HSE06 + SOC gives the Si$_{0.53125}$Ge$_{0.46875}$/Si$_{0.78125}$Ge$_{0.125}$Sn$_{0.09375}$ interface, strained to Si (001) a barrier height for electrons going from the first layer to the second layer of -0.147 eV, a barrier height for holes going from the first layer to the second layer of -0.034 eV, a calculated band gap of the first layer of 0.799 eV and a calculated band gap of the second layer of 0.618 eV.
HSE06 + SOC gives the GaAs/In$_{0.3125}$Ga$_{0.6875}$As$_{0.125}$P$_{0.875}$ interface, strained to GaP$_{0.6875}$Sb$_{0.3125}$ (001) a barrier height for electrons going from the first layer to the second layer of 0.193 eV, a barrier height for holes going from the first layer to the second layer of 0.353 eV, a calculated band gap of the first layer of 1.309 eV and a calculated band gap of the second layer of 1.855 eV.
HSE06 + SOC predicts that the Ge/Si$_{0.4375}$Ge$_{0.53125}$Sn$_{0.03125}$ interface, strained to Ge (110) has a barrier height for electrons going from the first layer to the second layer of -0.079 eV, a barrier height for holes going from the first layer to the second layer of 0.266 eV, a calculated band gap of the first layer of 0.716 eV and a calculated band gap of the second layer of 0.904 eV.
a dielectric-dependent hybrid + SOC predicts that KTaO3/LaSc0.75Lu0.25O3 on KTaO3(001) (remark: this method failed a lab check: barrier for electrons) has a barrier height for electrons going from the first layer to the second layer of 2.712 eV.
HSE06 + SOC predicts that ZnS0.625Te0.375/MgS on ZnSe(001) has a barrier height for electrons going from the first layer to the second layer of 0.412 eV, a barrier height for holes going from the first layer to the second layer of 2.096 eV, a calculated band gap of the first layer of 2.031 eV and a calculated band gap of the second layer of 4.539 eV.
HSE06 + SOC gives the In$_{0.75}$Al$_{0.0625}$Ga$_{0.1875}$P/In$_{0.1875}$Al$_{0.75}$Ga$_{0.0625}$As interface, strained to GaAs (001) a barrier height for electrons going from the first layer to the second layer of 0.210 eV, a barrier height for holes going from the first layer to the second layer of -0.076 eV, a calculated band gap of the first layer of 1.706 eV and a calculated band gap of the second layer of 1.840 eV.
HSE06 + SOC predicts that the Hg$_{0.5}$Cd$_{0.5}$S$_{0.1875}$Se$_{0.8125}$/Hg$_{0.0625}$Zn$_{0.9375}$Te interface, strained to CdSe (001) has a barrier height for electrons going from the first layer to the second layer of 1.652 eV, a barrier height for holes going from the first layer to the second layer of -0.486 eV, a calculated band gap of the first layer of 0.605 eV and a calculated band gap of the second layer of 1.771 eV.
HSE06 + SOC gives AlSb/InP0.5625Sb0.4375 on AlSb(110) a barrier height for electrons going from the first layer to the second layer of -1.039 eV, a barrier height for holes going from the first layer to the second layer of -0.010 eV, a calculated band gap of the first layer of 1.543 eV and a calculated band gap of the second layer of 0.495 eV.